DFT results

| crystal | space group | method | density [g/cm³] | energy above competing phases [meV/atom] |
|---|---|---|---|---|
| trigonal Ba5Co2Nb2O14 | P-3m1 | r2SCAN+U | 5.71 | 54 |
| CaPdH2 | P4/mmm | r2SCANh | 5.13 | 16 |